Simulation summary

## (112̄0)-oriented Pt₂NiAg surface (space group R3̄m), d_slab = 6.8 Å
HISS results
remark: doubtful: the run may have ended in a false, metastable or unconverged electronic or spin state
average DOS within approximately ±0.2 eV of the Fermi level: 0.255 states/eV per atom
spin polarization near EF: 22.70 %
maximum site-projected spin moment: 1.520 Bohr magnetons

## (112̄0)-oriented SrMgAg₂Zn₂ surface (space group P3̄m1), d_slab = 9.0 Å
r²SCAN results
remark: doubtful
average DOS within approximately ±0.2 eV of the Fermi level: 0.478 states/eV per atom

## (001)-oriented Nb₄InTe₄Se₄ surface (space group F4̄3m), d_slab = 16.5 Å
r2SCAN+D3(BJ)-ATM results
average DOS within approximately ±0.2 eV of the Fermi level: 0.468 states/eV per atom

## MgScNi, (001) surface slab, ≈8-Å-thick layer with the outermost Mg substituted by Cd, indices in the ordered crystal's lattice basis
HSEsol+SOC results
average DOS within approximately ±0.2 eV of the Fermi level: 0.648 states/eV per atom

## (100)-oriented CrB-type LaGa surface, d_slab = 8.9 Å
r²SCAN results
average DOS within approximately ±0.2 eV of the Fermi level: 0.887 states/eV per atom

## TiBi (space group P4/nmm)
SCAN+rVV10 results
average DOS within approximately ±0.2 eV of the Fermi level: 0.752 states/eV per atom
average Fermi velocity: 4.270 10⁵ m/s

## (112̄0)-oriented YNi₂CuGa₄ surface (space group R3̄m), d_slab = 4.1 Å
r²SCAN results
average DOS within approximately ±0.2 eV of the Fermi level: 0.597 states/eV per atom

## ZrAuGa (space group Pnma), (010) surface, 8.0 Å film
PBEsol results
average DOS within approximately ±0.2 eV of the Fermi level: 1.039 states/eV per atom